DFT results

| formula | symmetry | method | result |
|---|---|---|---|
| YAgMgTe3 | P21/m | r2SCAN+rVV10 | conduction-band effective mass along a 0.17 m0; effective mass of electrons along the crystallographic b axis 0.37 m0; m_e* (⊥ ab) 2.5 m0 |
| monoclinic CuNiCr2O8 | C2/m, #12 | r2SCAN+U | effective mass of electrons along the crystallographic b axis 4.5 m0; effective mass of electrons at an angle of 37° to the normal of the ab plane 4.9 m0; m_e* at 37° from a 7.3 m0 |